r2SCAN meta-GGA predicts that Sr3Pt4Cd7 [Immm] has a heat of formation of -0.6 eV per atom.
r2SCAN+rVV10 predicts that K2SnAs2S6 [P-3] has a heat of formation of -0.7 eV per atom.
r2SCAN+U+rVV10 predicts that FeVSbO6 [P42nm] has a heat of formation of -2.0 eV per atom.
PBE0 gives K2Cd2Si2O7 [C2221] a heat of formation of -2.2 eV per atom.
r2SCAN meta-GGA predicts that Sr3Rh2O7 [I4/mmm] has a heat of formation of -2.0 eV per atom.
r2SCAN meta-GGA predicts that Ti6SnSb [Pm-3] has a heat of formation of -0.4 eV per atom.
HSE06+D3 gives cubic cadmium telluride [F-43m] a heat of formation of -0.5 eV per atom. As measured, it has a formation enthalpy of -22.1 kcal/mol (zincblende).
HSE06 hybrid DFT predicts that Zr3GeO8 [I-42m] has a heat of formation of -3.1 eV per atom.
r2SCAN+D4 gives Bi4SiTe7 [P-3m1] a heat of formation of -0.2 eV per atom.
r2SCAN+rVV10 gives Ba8HfTi7O24 [I4mm] a heat of formation of -3.5 eV per atom.
HSE06 hybrid DFT gives Y2GaTe [R-3m] a heat of formation of -1.1 eV per atom.
r2SCAN+rVV10 gives As2TeS2 [C2/m] a heat of formation of -0.1 eV per atom.
r2SCAN meta-GGA gives ZnPtO3 [R-3] a heat of formation of -1.0 eV per atom.
r2SCAN+U gives LuWO4 [P-1] (no spin) a heat of formation of -2.9 eV per atom.
r2SCAN+rVV10 predicts that layered perovskite Ca3Ti2O7 has a heat of formation of -3.5 eV per atom. In the lab, Ca3Ti2O7 (Cmc21) shows a formation enthalpy of -3950.5 kJ/mol (298 K).
r2SCAN meta-GGA predicts that sulvanite-type copper tantalum selenide [P-43m] has a heat of formation of -0.6 eV per atom.
r2SCAN meta-GGA predicts that Ta3W [Immm] has a heat of formation of -0.1 eV per atom.
r2SCAN meta-GGA gives Er2GaTe [Cmcm] a heat of formation of -1.1 eV per atom.
r2SCAN meta-GGA gives Ca3(BO3)2 [Pnnm] a heat of formation of -3.1 eV per atom. Experimentally, Ca3(BO3)2 (R-3c) has a formation enthalpy of -3429.1 kJ/mol (298 K).
rev-vdW-DF2 gives SnSbSe [C2/m] a heat of formation of -0.1 eV per atom.
r2SCAN+rVV10 gives zinc pyroarsenate [C2/c] a heat of formation of -1.5 eV per atom.
r2SCAN+rVV10 predicts that CdIn2GeN4 [Pmn21] has a heat of formation of -0.2 eV per atom.
r2SCAN meta-GGA gives LiAg3O4 [P-1] a heat of formation of -0.5 eV per atom.
r2SCAN+U predicts that La3MoO7 [Pmn21] has a heat of formation of -3.3 eV per atom.